Task: estimate the r²SCAN+rVV10 result for amorphous 72.2TiO2-11.1Bi2O3-16.7PbO (mol%) (remark: a learned potential made the glass; this method failed its lab check; its conductivities tend to be low).
Answer: κAF(100 K) 0.353 W m⁻¹ K⁻¹, κAF(150 K) 0.505 W m⁻¹ K⁻¹, κAF(200 K) 0.617 W m⁻¹ K⁻¹, κAF(250 K) 0.697 W m⁻¹ K⁻¹, κAF(400 K) 0.828 W m⁻¹ K⁻¹ and κAF(500 K) 0.868 W m⁻¹ K⁻¹

Q: What does r²SCAN+rVV10 give for amorphous As37Ge31S32 (remark: a learned potential made the glass)?
A: The phonon heat capacity Cv(100 K) in the harmonic approximation is 0.243 J/g·K, the phonon heat capacity Cv(150 K) in the harmonic approximation is 0.309 J/g·K, the phonon heat capacity Cv(200 K) in the harmonic approximation is 0.346 J/g·K, the phonon heat capacity Cv(250 K) in the harmonic approximation is 0.367 J/g·K, the phonon heat capacity Cv(300 K) in the harmonic approximation is 0.379 J/g·K and the phonon heat capacity Cv(400 K) in the harmonic approximation is 0.393 J/g·K.